Computed values

formula & symmetry & system & method & remark & electron effective mass [m_e] & observed \\
\hline
C7H5Br2NO2 & P-1 & -3% uniaxial strain along [001] & r²SCAN+D3(BJ) & doubtful & 6.03 & - \\
cadmium cyanamide & R-3m, no. 166 & biaxially strained by -0.8% in the (0001) plane & HSE06 & - & 0.65 & - \\
C2H7N3S2 & P-1, no. 2 & - & r²SCAN+rVV10 & - & 1.59 & - \\
sanmartinite (zinc tungstate) & - & biaxially strained by +1% in the (010) plane & PBEsol & - & 1.53 & - \\
C6H6Ga2F2O4 & P-1, no. 2 & - & LDA & - & 1.18 & - \\
GaAl3O4 & C2, no. 5 & biaxially strained by -2% in the (001) plane & vdW-DF3-opt2 & doubtful & 0.91 & - \\
TiSn3O8 & Immm & -1% biaxial strain in the (001) plane & r2SCAN & - & 1.26 & - \\
C10H24Cu2N4O8 & P-1, no. 2 & at 2 GPa & HSE06+D3(BJ) & not the ground state; doubtful & 4.95 & - \\
NaHCl2 & Pnnm, no. 58 & uniaxial strain ε = +1.5% along [010] & r2SCAN & - & 0.42 & - \\
Hf2Zr2S7Se & Cm, no. 8 & - & PBEsol & doubtful: the gap is so narrow that the bands may be inverted & 0.22 & - \\
Cd3STe2 & Imm2 & - & r2SCAN & - & 0.10 & - \\
As4S3Te3 & Cm, no. 8 & - & r²SCAN+rVV10 & - & 0.24 & - \\
AlPSnS & P3m1, no. 156 & - & LDA+SOC & doubtful & 0.40 & - \\
C5FeO5 & C2/c & - & r²SCAN+rVV10 & - & 3.72 & - \\
PdSiSe3 & C2/m, no. 12 & uniaxial strain ε = +2% along [100] & GLLB-SC & - & 0.38 & - \\
Sn2Mg2P3Sb & C2, no. 5 & - & r2SCAN & - & 0.15 & - \\
YSc2In3N6 & Cm & - & r2SCAN & - & 0.18 & - \\
monoclinic aluminium niobate & - & [010] axis strained by +1.5%, remaining dimensions unchanged & r²SCAN+D3(BJ) & doubtful & 1.35 & - \\
C7H8N4Te & P2_1, no. 4 & - & r²SCAN+D3(BJ) & doubtful & 4.48 & - \\
C16H10HgN4S4 & C2, no. 5 & biaxially strained by -2.4% in the (001) plane & LDA & - & 0.72 & - \\
ZnHgMgSe3 & Imm2, no. 44 & - & LDA & - & 0.08 & - \\
C5H12N2S & P2_1/c, no. 14 & at 2 GPa & LDA & doubtful & 3.33 & - \\
AlFeNaH6 & P312, no. 149 & - & PBEsol & - & 1.06 & - \\
GaCl2 & Cm & - & rev-vdW-DF2 & doubtful: it relaxed to a cell whose proportions differ from the given one's by over 8% & 1.76 & - \\
AlNaCs2I6 & P-3m1, no. 164 & - & LDA & - & 0.47 & - \\
C4H8N10S8 & P-1, no. 2 & - & rVV10 & doubtful & 1.78 & - \\
lithium barium orthosilicate & I-42m, no. 121 & - & PBEsol+D3(BJ) & - & 0.50 & - \\
Cd2Mg2CsAs3 & Pmmm, no. 47 & - & r2SCAN & - & 0.13 & - \\
Ti2ZrPb3O9 & P4/mmm, no. 123 & at 1.5 GPa & r2SCAN & - & 0.78 & - \\
B2 barium monoxide & - & - & WC & - & 0.46 & BaO (phase not stated): electron mass = 0.59 m_e (600 K, Hall mobility) \\
spinel ZnGa2O4 & Fd-3m & +1.6% uniaxial strain along [001], other dimensions held & vdW-DF3-opt1 & - & 0.22 & - \\
alpha-quartz germania & - & uniaxial strain ε = +1.5% along [1-100] & HSE06 & - & 0.42 & - \\